First-principles data

According to PBEsol, RbIF2 in R-3m has a crystallographic density D$_{x}$ of 4.262 g/cm3, an average nearest-neighbour interatomic distance of 2.276 angstrom, a unit-cell parameter a of 5.875 angstrom, a cell length c of 9.789 angstrom and an average distance from the Rb site to its 2 nearest neighbors of 2.790 angstrom. When SrS (Fm-3m) is measured, the band gap is 4.3 eV (rock salt, indirect). At the PBEsol+D3(BJ) level, rock-salt SrS in Fm$\bar{3}$m shows a calculated band gap E$_{g}$ of 2.20 eV.